DFT results

surface reaction NH3_ads → NH2_ads + H_ads on Ru(10-15) with 8.9 × 10¹⁴ cm⁻² of preadsorbed O, supercell area of 1.35 nm²; RPBE//rev-vdW-DF2 (remark: not checked against measurements; the layer rearranges into a higher form than its reference, and a lower one may exist; the search may have missed a lower arrangement of the layer); Δ_rE for separately adsorbed species: 0.45 eV